First-principles data

DFT (LDA) gives the MnP-type NiSi (011) twin boundary with Co in place of Si (boundary loaded with 1.51 solute atoms per nm²) (remark: the solute's site lies off the boundary plane) a Co solute magnetic moment of 1.47 Bohr magnetons.

DFT-r2SCAN predicts that the cobalt-containing Σ = 5 (001) twist boundary in face-centred cubic Ir (substitutional at Ir site, 1.35 solute atoms/nm²) (remark: the functionals differ on the solute's moment) has a Co solute magnetic moment of 1.90 Bohr magnetons.